r²SCAN+rVV10 run on wurtz-stannite Ag₂CdGeS₄ finished: κ_lat along the a axis at room temperature from the phonon Boltzmann equation in r2SCAN = 0.73 W/m-K, κph(300 K) parallel to b from the Peierls–Boltzmann equation at the r²SCAN level = 0.43 W/m-K, κL along c at room temperature (r2SCAN-BTE) = 0.61 W/m-K, r2SCAN BTE mean free path Λ50 at 50% thermal conductivity accumulation at room temperature = 12.6 nm, mean κ_lat at room temperature with no phonon–isotope scattering (r2SCAN phonon BTE) = 0.60 W/m-K, four-phonon scattering fraction for heat-carrying modes at room temperature from the Boltzmann transport equation with r2SCAN = 29.0 %
r²SCAN run on InMg₂N₄P in Pmn2₁, no. 31 finished: κ_lat along the a axis at room temperature from the phonon Boltzmann equation in r2SCAN = 33.08 W/m-K, κph(300 K) parallel to b from the Peierls–Boltzmann equation at the r²SCAN level = 25.04 W/m-K, κL along c at room temperature (r2SCAN-BTE) = 33.71 W/m-K, r2SCAN BTE mean free path Λ50 at 50% thermal conductivity accumulation at room temperature = 359.2 nm, mean κ_lat at room temperature with no phonon–isotope scattering (r2SCAN phonon BTE) = 31.18 W/m-K, four-phonon scattering fraction for heat-carrying modes at room temperature from the Boltzmann transport equation with r2SCAN = 2.2 %
r²SCAN run on BaO₇Si₂Zn₂ in Cmcm, no. 63 finished: κ_lat along the a axis at room temperature from the phonon Boltzmann equation in r2SCAN = 3.39 W/m-K, κph(300 K) parallel to b from the Peierls–Boltzmann equation at the r²SCAN level = 1.98 W/m-K, κL along c at room temperature (r2SCAN-BTE) = 2.91 W/m-K, r2SCAN BTE mean free path Λ50 at 50% thermal conductivity accumulation at room temperature = 26.3 nm, mean κ_lat at room temperature with no phonon–isotope scattering (r2SCAN phonon BTE) = 2.78 W/m-K, four-phonon scattering fraction for heat-carrying modes at room temperature from the Boltzmann transport equation with r2SCAN = 11.1 %
r²SCAN+rVV10 run on hexagonal cadmium telluride finished: κ_lat along the a axis at room temperature from the phonon Boltzmann equation in r2SCAN = 3.78 W/m-K, κph(300 K) parallel to b from the Peierls–Boltzmann equation at the r²SCAN level = 3.78 W/m-K, κL along c at room temperature (r2SCAN-BTE) = 4.04 W/m-K, r2SCAN BTE mean free path Λ50 at 50% thermal conductivity accumulation at room temperature = 83.3 nm, mean κ_lat at room temperature with no phonon–isotope scattering (r2SCAN phonon BTE) = 3.91 W/m-K, four-phonon scattering fraction for heat-carrying modes at room temperature from the Boltzmann transport equation with r2SCAN = 37.1 % [measured: CdTe (F-43m): thermal conductivity 6.28 W/(m K); CdTe (zincblende, F-43m): thermal conductivity 0.06 W/(cm K)]